Calculated properties

Formula & Symmetry & System & Method & Remark & Result \\
\hline
Cl-covered monoclinic HfO$_{2}$($\bar{1}$11), 9.2 Cl atoms/nm² & - & reaction Hf(acnac)3* + Cl* → Hf vacancy + HfCl(acnac)3(g) (acnac = 4-iminopent-2-en-2-olate) at a top Hf atom (originally bonded to 4 O and 3 Cl), 1.31 nm² surface cell & HSE06-D3(BJ)//r²SCAN+rVV10 & not checked against measurements; includes the strain of a crowded layer; may include a rearrangement of the surface & etch product desorption energy 2.66 eV \\
amorphous Ga2O3 & - & 13 O atoms (those within 4 Å of the defect) at an O vacancy (charge +2; the missing O was bonded to 3 Ga; nearest metals Ga at 1.9 Å, Ga at 2.2 Å, Ga at 2.9 Å, Ga at 3.0 Å and Ga at 3.2 Å) & r²SCAN & not checked against measurements; a learned potential made the glass; includes a lasting rearrangement of the glass; without the cell's charged background, about 0.2 eV higher per unit of positive charge & average initial-state O 1s BE shift vs. the same atoms in the defect-free cell 0.24 eV \\
α-cristobalite SiO2(101) with 4.9 NH2 per nm² & - & etch step (*O)3Si(NH2) + HF(g) → (*O)3SiF + NH3(g) (HF replacing NH2, with a neighbouring group of the surface as the proton's relay), 1.63 nm² cell & transition-state theory on r²SCAN+rVV10 & this method missed its lab check on barriers; the surface is metastable, as it has a lower form & log10 of the forward rate per vacant site (s⁻¹) from the gas at a reactant partial pressure of 1 Torr and 250 °C -3.1; log10 of the forward rate per vacant site (s⁻¹) from the gas at a reactant partial pressure of 1 Torr and 600 °C -1.4; log10 of the rate constant in s⁻¹ for passage from the adsorbed state through the TS at 25 °C -7.1; log10 of the rate constant in s⁻¹ for passage from the adsorbed state through the TS at 250 °C 0.9; log10 of the rate constant in s⁻¹ for passage from the adsorbed state through the TS at 600 °C 5.1 \\
sapphire (Al$_{2}$O$_{3}$) & - & (C$_{Al}$ + La$_{Al}$) complex, charge 0, C1 symmetry, local vibrational mode: the highest of 3 & PBEsol at r²SCAN's lattice & its lab check passed, but had no case like this & harmonic wavenumber 1292 1/cm \\
tungsten nitride (WN) & Pm$\bar{3}$m & Pd hopping between interstitial positions & optB86b-vdW on r²SCAN geometries & not checked against measurements & barrier to long-range 3D migration 3.97 eV; formation energy of the highest transition state for Pd migration, referenced to bulk Pd 7.54 eV; true interstitial energy above the ground-state configuration on a host lattice site 0.57 eV; interstitial migration energy E$_{m}$ along a path that never takes a substitutional site 3.39 eV \\
first intermediate in the aqueous cleavage of the Si-O bond of SiF3-OTi(OH)3 (a cluster model of a silicate of Ti) by acid hydrolysis with H3O⁺ & - & 3 further explicit waters, etchant at 1 mol/L, associative path; at this point: adduct & ωB97M-V/SMD//B3LYP-D4 & - & bond order (Wiberg) of the Si–O linkage to the departing fragment 0.73; IAO-derived charge of the silicon center 2.04 e; IAO atomic charge on the departing O atom -0.86 e \\
4H-SiC(0001), with one OH on each top Si atom & - & band of the bend of OH bonded to Si (the lower in wavenumber of 2 such; 10 modes per cell) at the reacting site before the step O-H* + HfCl4 → O-HfCl3* + HCl, 1.0 nm² cell & GGA-PBEsol & not checked against measurements; an idealized termination; rough, from few k-points & per-cell infrared absorption intensity summed over x and y in the surface plane 200 km/mol \\
H at an interstitial site in amorphous Al-Sn-Zn oxide (Al:Sn:Zn = 1:2:4 at. ratio) & - & site mean & HSE06 (relaxed in HSE06) & a learned potential made the glass; probably too shallow; leaves out levels buried in the valence band, so may be too shallow & filled Kohn-Sham defect level of H relative to the conduction band minimum (CBM) in the -1 charge state -2.33 eV \\
amorphous In-Ga-Zn oxide (In:Ga:Zn = 2:3:1) & - & O atom (bonded to 2 Ga and 1 Zn; 3.03 Å from the defect) at interstitial H (charge +1; as a hydroxyl; nearest metals Ga at 2.3 Å, Ga at 2.5 Å, Ga at 2.5 Å, Ga at 2.9 Å and Zn at 3.0 Å) & r²SCAN & not checked against measurements; a learned potential made the glass; includes a lasting rearrangement of the glass; without the cell's charged background, about 0.2 eV higher per unit of positive charge; with the core hole its sign may differ & initial-state chemical shift of the O 1s binding energy from its mean in the defect-free film 0.36 eV; initial-state contribution to the O 1s binding energy shift, referenced to the same atom with no defect present 0.26 eV \\
an extra Ag atom in hydrogenated amorphous silicon carbonitride (SiCN:H) with 39% H & - & Fermi level at mid-gap & r²SCAN & not checked against measurements; the glass is a bond-switching model; no lower charge was tried & preferred charge state -1 e \\
reactant complex of the gas-phase oxidative addition Ir(hfac)(CO) + HCl → IrH(hfac)Cl(CO) & - & singlet; hfac: hexafluoroacetylacetonate & ωB97X-D3(BJ) & - & Cl-H internuclear distance for the bond broken in going from reactants to products 1.29 Å; Cl-H Mayer bond order (bond broken by the reaction) 0.93; iridium–chlorine distance for the bond that the reaction forms 2.35 Å; Mayer bond order of the new Ir–Cl bond made by the reaction 0.52; iridium–hydrogen distance for the bond that the reaction forms 2.80 Å; Mayer bond order of the new Ir–H bond made by the reaction 0.00 \\
interstitial S atom just below the stepped (211) surface of iridium & - & energetically most favourable site 2.15–4.3 Å into the slab, at 1.4 S atoms per square nanometre & r²SCAN+rVV10 on rescaled rev-vdW-DF2 geometries & the same calculation in rev-vdW-DF2 missed its lab check on pure metals; metastable, as a structure with a displaced host atom lies over 1 eV lower & absorption energy E$_{abs}$ (S from gaseous H$_{2}$S minus H$_{2}$, negative values exothermic) 4.79 eV; energy relative to the S adatom 7.41 eV \\